Computed values

r2SCAN+rVV10 predicts that amorphous Ta₁₅.₂Nb₉.₁Bi₆.₁O₆₉.₇ (remark: a learned potential made the glass) has an average Born dynamical charge of bismuth of 4.42 e, an average Born dynamical charge of niobium of 5.82 e, an average Born dynamical charge of oxygen of -2.48 e and an average Born dynamical charge of tantalum of 6.20 e.
r2SCAN+rVV10 gives amorphous La₁₉.₆Zr₁₉.₆O₄₅.₇N₁₅.₂ (remark: a learned potential made the glass) an average Born dynamical charge of lanthanum of 4.19 e, an average Born dynamical charge of nitrogen of -3.26 e, an average Born dynamical charge of oxygen of -2.70 e and an average Born dynamical charge of zirconium of 4.66 e.
r2SCAN+rVV10 predicts that amorphous germanium-selenium-sulfur (28 at.% Ge, 37 at.% Se and 35 at.% S) (remark: a learned potential made the glass) has an average Born dynamical charge of germanium of 2.42 e, an average Born dynamical charge of sulfur of -1.19 e and an average Born dynamical charge of selenium of -0.72 e.
r2SCAN+rVV10 gives amorphous Si₂₄.₆B₁₆.₄O₂₉.₅N₂₉.₅ (remark: a learned potential made the glass) an average Born dynamical charge of boron of 2.06 e, an average Born dynamical charge of nitrogen of -2.07 e, an average Born dynamical charge of oxygen of -1.76 e and an average Born dynamical charge of silicon of 3.23 e.
r2SCAN+rVV10 predicts that amorphous Si36Al35Hf29 oxide (remark: a learned potential made the glass) has an average Born dynamical charge of aluminum of 2.89 e, an average Born dynamical charge of hafnium of 4.50 e, an average Born dynamical charge of oxygen of -1.93 e and an average Born dynamical charge of silicon of 3.34 e.
r2SCAN+rVV10 predicts that amorphous Zn-doped TeO₂ (19 cation % Zn) (remark: a learned potential made the glass) has an average Born dynamical charge of oxygen of -2.12 e, an average Born dynamical charge of tellurium of 4.19 e and an average Born dynamical charge of zinc of 2.35 e.
r2SCAN+rVV10 predicts that amorphous Si59Mg28Zr8Y5 oxynitride with 15% N (remark: a learned potential made the glass) has an average Born dynamical charge of magnesium of 2.10 e, an average Born dynamical charge of nitrogen of -2.21 e, an average Born dynamical charge of oxygen of -1.86 e, an average Born dynamical charge of silicon of 3.16 e, an average Born dynamical charge of yttrium of 3.62 e and an average Born dynamical charge of zirconium of 4.42 e.
r2SCAN+rVV10 gives amorphous Si₂₃.₆Al₅.₅Ti₅.₁O₆₅.₈ (remark: a learned potential made the glass) an average Born dynamical charge of aluminum of 2.72 e, an average Born dynamical charge of oxygen of -1.72 e, an average Born dynamical charge of silicon of 3.31 e and an average Born dynamical charge of titanium of 3.88 e.
r2SCAN+rVV10 predicts that amorphous In₂₄.₅Al₆.₃Ga₅.₉Sn₂.₈O₆₀.₆ (remark: a learned potential made the glass) has an average Born dynamical charge of aluminum of 2.83 e, an average Born dynamical charge of gallium of 2.93 e, an average Born dynamical charge of indium of 3.25 e, an average Born dynamical charge of oxygen of -2.07 e and an average Born dynamical charge of tin of 3.99 e.
r2SCAN+rVV10 predicts that amorphous In75Ga25 oxide (remark: a learned potential made the glass) has an average Born dynamical charge of gallium of 2.95 e, an average Born dynamical charge of indium of 3.26 e and an average Born dynamical charge of oxygen of -2.12 e.
r2SCAN+rVV10 predicts that amorphous Si54Na30B16 oxide (remark: a learned potential made the glass) has an average Born dynamical charge of boron of 2.06 e, an average Born dynamical charge of sodium of 1.07 e, an average Born dynamical charge of oxygen of -1.57 e and an average Born dynamical charge of silicon of 3.05 e.
r2SCAN+rVV10 predicts that amorphous Si₂₆.₂Mg₁₀.₇O₆₃.₁ (remark: a learned potential made the glass) has an average Born dynamical charge of magnesium of 2.02 e, an average Born dynamical charge of oxygen of -1.65 e and an average Born dynamical charge of silicon of 3.15 e.
r2SCAN+rVV10 predicts that amorphous B58Al42 oxide (remark: a learned potential made the glass) has an average Born dynamical charge of aluminum of 2.79 e, an average Born dynamical charge of boron of 2.20 e and an average Born dynamical charge of oxygen of -1.63 e.
r2SCAN+rVV10 gives amorphous Sn₁₄.₆Ga₁₀In₇.₇Zn₆.₁O₆₁.₇ (remark: a learned potential made the glass) an average Born dynamical charge of gallium of 3.02 e, an average Born dynamical charge of indium of 3.32 e, an average Born dynamical charge of oxygen of -2.08 e, an average Born dynamical charge of tin of 4.04 e and an average Born dynamical charge of zinc of 2.24 e.
r2SCAN+rVV10 gives amorphous Ge26Ag7Se45Te22 (remark: a learned potential made the glass) an average Born dynamical charge of silver of 0.90 e, an average Born dynamical charge of germanium of 2.37 e, an average Born dynamical charge of selenium of -1.49 e and an average Born dynamical charge of tellurium of -0.06 e.
r2SCAN+rVV10 gives amorphous Hf53Al47 oxynitride with 20% N (remark: a learned potential made the glass) an average Born dynamical charge of aluminum of 2.93 e, an average Born dynamical charge of hafnium of 4.72 e, an average Born dynamical charge of nitrogen of -2.83 e and an average Born dynamical charge of oxygen of -2.32 e.
r2SCAN+rVV10 gives amorphous In₂₅Ga₉Hf₅.₁O₆₁ (remark: a learned potential made the glass) an average Born dynamical charge of gallium of 2.95 e, an average Born dynamical charge of hafnium of 4.92 e, an average Born dynamical charge of indium of 3.29 e and an average Born dynamical charge of oxygen of -2.19 e.
r2SCAN+rVV10 predicts that amorphous IGZO (In:Ga:Zn = 48:28:24) (remark: a learned potential made the glass) has an average Born dynamical charge of gallium of 2.93 e, an average Born dynamical charge of indium of 3.24 e, an average Born dynamical charge of oxygen of -2.09 e and an average Born dynamical charge of zinc of 2.12 e.
r2SCAN+rVV10 gives amorphous Zn65Zr28Ga7 oxide (remark: a learned potential made the glass) an average Born dynamical charge of gallium of 3.03 e, an average Born dynamical charge of oxygen of -2.29 e, an average Born dynamical charge of zinc of 2.16 e and an average Born dynamical charge of zirconium of 4.98 e.
r2SCAN+rVV10 predicts that amorphous Al₂₃.₅La₉.₈Mg₉.₄O₅₃.₃N₄ (remark: a learned potential made the glass) has an average Born dynamical charge of aluminum of 2.60 e, an average Born dynamical charge of lanthanum of 3.93 e, an average Born dynamical charge of magnesium of 2.02 e, an average Born dynamical charge of nitrogen of -2.26 e and an average Born dynamical charge of oxygen of -2.05 e.
r2SCAN+rVV10 predicts that amorphous C35Si35B30 at 2.308 g/cm³ (remark: a learned potential made the glass) has an average Born dynamical charge of boron of 0.76 e, an average Born dynamical charge of carbon of -2.54 e and an average Born dynamical charge of silicon of 1.90 e.
r2SCAN+rVV10 gives amorphous Si₂₁.₄Sr₉Al₇.₁O₆₂.₅ (remark: a learned potential made the glass) an average Born dynamical charge of aluminum of 2.64 e, an average Born dynamical charge of oxygen of -1.71 e, an average Born dynamical charge of silicon of 3.09 e and an average Born dynamical charge of strontium of 2.42 e.
r2SCAN+rVV10 predicts that amorphous SiTe₅S₄ (remark: a learned potential made the glass) has an average Born dynamical charge of sulfur of -1.53 e, an average Born dynamical charge of silicon of 2.86 e and an average Born dynamical charge of tellurium of 0.66 e.
r2SCAN+rVV10 predicts that amorphous Si₂₃La₁₂.₄O₆₄.₆ (remark: a learned potential made the glass) has an average Born dynamical charge of lanthanum of 3.96 e, an average Born dynamical charge of oxygen of -1.92 e and an average Born dynamical charge of silicon of 3.27 e.
r2SCAN+rVV10 predicts that amorphous W/Zr-doped TiO₂ (8 cation % W and 7 cation % Zr) (remark: a learned potential made the glass) has an average Born dynamical charge of oxygen of -2.62 e, an average Born dynamical charge of titanium of 5.32 e, an average Born dynamical charge of tungsten of 6.56 e and an average Born dynamical charge of zirconium of 5.76 e.
r2SCAN+rVV10 predicts that amorphous Si₀.₆₉₆C₀.₂₁₇N₀.₀₈₇:H (8 at.% H, 2.433 g/cm3) (remark: a learned potential made the glass) has an average Born dynamical charge of carbon of -3.05 e, an average Born dynamical charge of hydrogen of -0.58 e, an average Born dynamical charge of nitrogen of -3.22 e and an average Born dynamical charge of silicon of 1.44 e.
r2SCAN+rVV10 gives amorphous Si₂₁.₄B₇.₅Al₆.₈O₆₄.₃ (remark: a learned potential made the glass; the cells have voids) an average Born dynamical charge of aluminum of 2.70 e, an average Born dynamical charge of boron of 2.21 e, an average Born dynamical charge of oxygen of -1.61 e and an average Born dynamical charge of silicon of 3.17 e.
r2SCAN+rVV10 predicts that amorphous SiSe (remark: a learned potential made the glass) has an average Born dynamical charge of selenium of -1.33 e and an average Born dynamical charge of silicon of 1.33 e.
r2SCAN+rVV10 gives amorphous Hf₂₂.₆La₁₅O₅₁.₈N₁₀.₆ (remark: a learned potential made the glass) an average Born dynamical charge of hafnium of 4.68 e, an average Born dynamical charge of lanthanum of 4.25 e, an average Born dynamical charge of nitrogen of -3.20 e and an average Born dynamical charge of oxygen of -2.63 e.
r2SCAN+rVV10 predicts that amorphous Hf₁₇.₉Ta₈.₃La₇O₆₆.₉ (remark: a learned potential made the glass) has an average Born dynamical charge of hafnium of 5.02 e, an average Born dynamical charge of lanthanum of 4.35 e, an average Born dynamical charge of oxygen of -2.50 e and an average Born dynamical charge of tantalum of 5.65 e.
r2SCAN+rVV10 gives amorphous Al87Mg13 oxide (remark: a learned potential made the glass) an average Born dynamical charge of aluminum of 2.72 e, an average Born dynamical charge of magnesium of 2.03 e and an average Born dynamical charge of oxygen of -1.83 e.
r2SCAN+rVV10 predicts that amorphous (Al₀.₇₈La₀.₂₂)₂O₃ (remark: a learned potential made the glass) has an average Born dynamical charge of aluminum of 2.71 e, an average Born dynamical charge of lanthanum of 3.94 e and an average Born dynamical charge of oxygen of -1.99 e.